Computed values

PbMgCo2F8 (space group P2/m) / HSE06 / largest magnitude of the magnetisation integrated over one Co-centred atomic sphere: 2.65 μB
triclinic MnVO(PO4) (space group #2) / HSE06 / largest magnitude of the magnetisation integrated over one Mn-centred atomic sphere: 4.09 μB / largest magnitude of the magnetisation integrated over one V-centred atomic sphere: 1.53 μB